Computed values

AlNZr2 (#166), using the Zr2InN cell parameters / WC / theoretical energy band gap: 0.00 eV
Ga4SeTe3 (#156), strained +1.5% in shear between [0001] and [11-20] / r²SCAN+D3(BJ) / E_strained − E_unstrained: 0.171 meV atom⁻¹ / τ: 0.125 GPa
AuCuNa2Se2 (#12) / r²SCAN / theoretical minimum direct band gap: 1.209 eV
HfNb5Pd2 (Immm), +2% biaxial strain in the (100) plane / r²SCAN / lattice parameter a: 3.426 Å / lattice constant b: 4.500 Å / cell length c: 18.36 Å / mass per unit volume: 10.04 g/cc / avg. NN distance rNN: 2.781 Å / smallest first-neighbour distance of palladium: 2.751 Å
AgCd2Ga (R3m) / GGA-PBEsol / elastic-constant Debye temperature TD: 167.6 K
CaCuF4 (#14) / GGA-PBEsol / theoretical energy band gap: 0.94 eV
MoSnW (#139), (001) biaxial strain, ε = +0.5% / CHGNet 0.3.0 (machine-learned potential) / E_strained − E_unstrained: 0.305 meV atom⁻¹ / mean in-plane stress (negative in compression): 0.507 GPa
CoMn2Sn3 (#65) / HSEsol / lowest zone-center optical phonon frequency (negative if imaginary): 62.00 cm⁻¹